DFT results

amorphous In-Zn-O with In:Zn = 1:2, Zn atom (bonded to 5 O; 2.53 Å from the defect) at interstitial H (charge +1; as a hydroxyl; nearest metals Zn at 2.4 Å, Zn at 2.5 Å, Zn at 2.6 Å, Zn at 2.7 Å and In at 2.7 Å)
functional: LAK on r2SCAN geometries
remark: such values missed their lab check; a learned potential made the glass
C_Q(⁶⁷Zn): 23.1 MHz